DFT results

adsorbate-free Co(0001), surface Co atom (bonded to 9 Co, and to Cl of the adsorbate; 0.1 Å above the adsorbate-free surface's top heavy atom; one of 4 alike) beside intact adsorbed MoOCl4, adsorbed at a surface density of 1.19 × 10¹⁴ per cm² / r2SCAN ΔSCF on r2SCAN+rVV10 geometries (remark: its lab check passed, but had no case like this; its calibration, in a metal, may not carry over; at best metastable, as a reacted form is lower; about the mean of a spin-split line) / Co 2p3/2 core-level binding energy relative to E_F (calibrated against one experimental peak) 778.28 eV
adsorbate-free Ir(111), Co atom (bonded to 4 C, and to 2 Ir of the surface) of intact adsorbed dicobalt hexacarbonyl tert-butylacetylene, adsorbed at a surface density of 0.63 × 10¹⁴ per cm² / PBEsol ΔSCF on r2SCAN+rVV10 geometries (remark: its lab check passed, but had no case like this; partly dissociated, with a bond stretched by over 18%; its calibration, in a metal, may not carry over; at best metastable, as a reacted form is lower; less sure for a transition metal in a compound) / Co 2p3/2 core-level binding energy relative to E_F (calibrated against one experimental peak) 778.90 eV